Task: estimate the PBE0-D3(BJ)//ωB97X-D3(BJ) result for VCl<sub>3</sub>(NiPr<sub>2</sub>) → VCl<sub>2</sub>(NiPr<sub>2</sub>) + Cl (gas phase) (remark: not checked against measurements).
Answer: bond dissociation energy at 0 K 3.28 eV

Q: What does PBE0-D3(BJ)//ωB97X-D3(BJ) give for the removal of PF<sub>3</sub> from gaseous Fe(CO)<sub>3</sub>(PF<sub>3</sub>) to leave Fe(CO)<sub>3</sub> (remark: not checked against measurements; a ground state's spin is unsure)?
A: The bond dissociation energy at 0 K is 1.37 eV.